## La₂Pd₃RuGe₄ in P4̄m2, point defect V(Ge)⁰ (site 1 of 3), simulation box of 30 atoms
GGA-PBEsol results
density of states within about 0.4 eV of the Fermi energy: 0.549 states/eV per atom

## SrCa₂Te₃ in Immm, (001) facet, slab thickness = 20.4 Å
LDA results
calculated bandgap: 1.01 eV

## C38-type manganese aluminum germanide, point defect Si(Mn), 25% Si doping
GGA-PBEsol results
density of states within about 0.4 eV of the Fermi energy: 0.593 states/eV per atom
spin polarization around the Fermi energy: -41.68 %
M_tot per cell: 3.149 Bohr magnetons
maximum site-projected spin moment: 1.628 Bohr magnetons

## ScZr₅N₆ in C2/m, (010) facet, slab thickness = 4.8 Å
r²SCAN results
E_surf: 3.14 J m⁻²

## LiYPo₂ in R3̄m, point defect V(Li)⁰, pure-element reservoirs, 28-atom supercell
GGA-PBEsol results
remark: doubtful
E_f: 1.65 eV

## MgZnSe2 in P3m1, neutral Zn vacancy (site 3 of 3), 36-atom cell, from the pure elements
r²SCAN results
E_f: 4.10 eV

## SrCu₂Se₂ in P3̄m1, (112̄0) facet, slab thickness = 6.2 Å
N12 results
calculated direct gap Eg,dir: 0.998 eV

## Zr₃TaPt₂Ge₄ in Cm
r²SCAN results
theoretical density: 10.70 g/cc
avg. NN distance rNN: 2.592 angstrom
cell length a: 10.35 angstrom
lattice parameter b: 3.914 angstrom
unit-cell parameter c: 9.724 angstrom
β (conventional cell): 116.5 deg